Simulation summary

## In-doped AlN in the planar-constrained layered hexagonal phase (16.7% cation substitution, dopants sequentially filling neighboring (0001) planes), Al40In8N48 periodic cell, no epitaxial constraint, relaxed lattice
HSE06 on r2SCAN+rVV10 geometries results
remark: not checked against measurements
highest filled level relative to the wurtzite phase's (aligned at the anions): 0.33 eV
lowest empty level relative to the wurtzite phase's (aligned at the anions): 0.47 eV

## cubic (B1) GaN with 4.17% cation-site Be and 4.17% anion-site O substitution, zero pressure, one Ga46Be2N46O2 SQS
HSE06 on r2SCAN+rVV10 geometries results
remark: not checked against measurements
highest filled level relative to the wurtzite phase's (aligned at the anions): 0.18 eV
lowest empty level relative to the wurtzite phase's (aligned at the anions): -1.05 eV

## rock-salt AlN co-doped with 4.17 at.% Ca and 4.17 at.% Ti (cation basis), zero pressure, one Al44Ca2Ti2N48 SQS
HSE06 on r2SCAN+rVV10 geometries results
remark: not checked against measurements
highest filled level relative to the wurtzite phase's (aligned at the anions): 0.55 eV
lowest empty level relative to the wurtzite phase's (aligned at the anions): -0.70 eV

## ZnO:Be (4.17 cat%), layered hexagonal structure with the layers fixed flat, zero pressure, one Zn46Be2O48 SQS
HSE06 on r2SCAN+rVV10 geometries results
remark: not checked against measurements
highest filled level relative to the wurtzite phase's (aligned at the anions): -0.14 eV
lowest empty level relative to the wurtzite phase's (aligned at the anions): 0.03 eV